First-principles data

formula & theory & result \\
\hline
cubic LiBr(100)/t-HfO2(001) heterostructure & r²SCAN+rVV10 with HSE06 band edges & valence band offset ΔEv (positive if lower in HfO2) 2.01 eV; conduction band offset ΔEc (positive if lower in HfO2) 1.84 eV \\
hexagonal MoS2(0001)/hexagonal BN(0001) heterostructure & r²SCAN+rVV10 with HSE06 band edges & valence band offset ΔEv (positive if lower in BN) 0.891 eV; conduction band offset ΔEc (positive if lower in BN) -3.18 eV \\
cubic Xe(100)/orthorhombic Ba2ZnAs2(010) heterostructure & r²SCAN+rVV10 with HSE06 band edges & valence band offset ΔEv (positive if lower in Ba2ZnAs2) -5.32 eV; conduction band offset ΔEc (positive if lower in Ba2ZnAs2) 0.533 eV \\
TiO2(101) [I41/amd]/orthorhombic K2PtS2(001) heterostructure & r²SCAN+rVV10 with HSE06 band edges & valence band offset ΔEv (positive if lower in K2PtS2) -3.06 eV; conduction band offset ΔEc (positive if lower in K2PtS2) -1.87 eV \\